DFT results

ZrIrP [P-62m], (10-10) surface, 5.5 Å film
functional: PBEsol
E_surf: 2.4 J/m^2

Ba2PdCuAl6 [R-3m], neutral Al vacancy, 40-atom cell
functional: r²SCAN
density of states N(E) averaged over approximately E_F ± 0.4 eV: 0.313 states/eV per atom

Sc2Se, (100) film, about 7 Å thick
functional: v2-sregTM
electron work function: 3.6 eV

As2 Mn1 Sc3 Zr3 [#157], neutral manganese on the arsenic site, supercell size: 27 atoms
functional: r²SCAN
density of states N(E) averaged over approximately E_F ± 0.4 eV: 0.924 states/eV per atom
near-E_F spin polarization: 8.65 %
total magnetic moment per cell: 5.774 μ_B
highest spin magnetic moment among all atomic sites: 3.517 μ_B

Ga1 Y3 Zn2 [#12]
functional: LDA
density of states N(E) averaged over approximately E_F ± 0.4 eV: 0.801 states/eV per atom

Mg1 Ni1 Si1 [#129]
functional: LDA
density of states N(E) averaged over approximately E_F ± 0.2 eV: 0.505 states/eV per atom

Hg1 I2, substitutional cadmium impurity at the mercury site in a sheet, 1-in-8 replacement
functional: BEEF-vdW
EA: 4.6 eV

Cr3Fe2Ir4 [Immm]
functional: vdW-DF
remark: not the ground state; doubtful
net magnetization: 0.6 μB/atom

A15 V₃Al, substitutional arsenic impurity at the aluminum site, 12.5% As doping
functional: HSE06
remark: doubtful: the cells may be in different spin or electronic states, so their differences needn't come from the stated change
density of states N(E) averaged over approximately E_F ± 0.4 eV: 0.667 states/eV per atom
near-E_F spin polarization: -32.44 %
total magnetic moment per cell: 13.78 μ_B
highest spin magnetic moment among all atomic sites: 0.963 μ_B

ordered Cd₀.₁₂₅Zn₀.₈₇₅S [#6]
functional: PBE0
calculated largest eigenvalue gap in the neighborhood of the Fermi level: 3.749 eV
calculated energy gap between occupied and unoccupied states: 3.749 eV

Cu1 Fe1 Hf2 [#225]
functional: r²SCAN
density of states N(E) averaged over approximately E_F ± 0.4 eV: 0.672 states/eV per atom
near-E_F spin polarization: -6.86 %
highest spin magnetic moment among all atomic sites: 1.528 μ_B

CoGa2 [Cmcm]
functional: r2SCAN+rVV10
density of states N(E) averaged over approximately E_F ± 0.4 eV: 0.370 states/eV per atom

Co3 Ge4 La2 Ru1 [#115], neutral germanium vacancy defect (next to 2 Co and 2 Ru), 30-atom host supercell, chemical potentials taken from the elemental phases
functional: MACE-MPA-0 (machine-learned potential)
energy of formation: 2.7 eV

ZrTi3N2 [Amm2], (010) surface, 6.9 Å film
functional: HSE06
electron work function: 3.6 eV

Ga1 La6 Sb2 [#189], (10-10)-oriented surface, slab thickness = 7.4 Å
functional: HISS
remark: doubtful: it includes the strain energy of another functional's geometry
E_surf: 0.8 J/m^2

Mg1 Se3 Y2 [#139], (1 1 0)-oriented surface, slab thickness = 11.2 Å
functional: PBEsol
E_surf: 0.6 J/m^2

Al2 Cu1 Ru3 [#164], (10-10)-oriented surface, slab thickness = 3.6 Å
functional: BEEF-vdW
remark: doubtful: it includes the strain energy of another functional's geometry
E_surf: 2.4 J/m^2

Fe1 Ga3 Nb2 [#194], substitutional ruthenium impurity at the iron site, 1-in-6 replacement
functional: PBEsol
unit cell dimension a: 5.038 Å
length of lattice vector c: 7.887 Å
mean dopant-site bond length (CN = 6): 2.509 Å
volume change per atom: 0.916 %

B6 Y1 [#221]
functional: HSE06
density of states N(E) averaged over approximately E_F ± 0.4 eV: 0.111 states/eV per atom

C2 Ga1 Nb4 P1 [#187], neutral native niobium interstitial, supercell size: 32 atoms
functional: r2SCAN+rVV10+SOC
density of states N(E) averaged over approximately E_F ± 0.4 eV: 0.334 states/eV per atom

c-Zr3N4 [I-43d], Ca substituting for Zr, 1 in 12
functional: HSE06
remark: doubtful: it includes the strain energy of another functional's geometry
substitutional energy: 5.4 eV

spinel ZnGa₂O₄ [#227], substitutional nickel impurity at the zinc site, 1-in-4 replacement
functional: HSE06
remark: doubtful: it includes the strain energy of another functional's geometry
substitutional energy: 1.1 eV

ordered Mg₀.₂₅Cd₀.₇₅S₀.₂₅Te₀.₇₅ [#160]
functional: PBEsol
incompressibility: 43 GPa

Ca1 Se4 Sn3 [#221]
functional: PET-MAD-S 1.6 (machine-learned potential)
atomic volume: 27 Å^3/atom

B3 W4 [#12]
functional: r²SCAN
density of states N(E) averaged over approximately E_F ± 0.2 eV: 0.429 states/eV per atom

SrCo2Ga5 [Immm], (100) surface, 7.9 Å film
functional: MACE-MPA-0 (machine-learned potential)
E_surf: 1.0 J/m^2

Hg1 S1 [#31], (1 0 0)-oriented surface, slab thickness = 3.8 Å
functional: HSE06
absorbed-to-incident intensity ratio I_abs/I_0 at 589 nm (free-standing film): 1.823 %
absorbed-to-incident intensity ratio I_abs/I_0 at 193 nm (free-standing film): 10.29 %

Ag5 Au3 O8 [#2]
functional: MACE-MPA-0 (machine-learned potential)
G_Hill: 18.04 GPa
Hill-averaged Young's modulus: 48.24 GPa
highest Gamma-point phonon wavenumber of the calculated cell: 532.4 cm-1
excess enthalpy over a mechanical mixture of C2/c AuO and C2/c AgO: -9.025 meV atom⁻¹
Poisson's ratio ν_H in the Hill approximation: 0.337
longitudinal acoustic velocity (polycrystalline average): 2.981 km s⁻¹

Mn3 Si1 [#59], (1 0 0)-oriented surface, slab thickness = 8.2 Å
functional: PBEsol
remark: doubtful
electron work function: 4.8 eV

Ag2 Ca1 In1 [#194], (10-10)-oriented surface, slab thickness = 8.2 Å
functional: PBEsol
calculated energy gap: 0.0 eV

Pt1 Sn1 Te1 [#29], (1 0 0)-oriented surface, slab thickness = 13.0 Å
functional: LDA
electron work function: 4.8 eV

NaAuI3 [C2/m]
functional: PBEsol
atomic volume: 35 Å^3/atom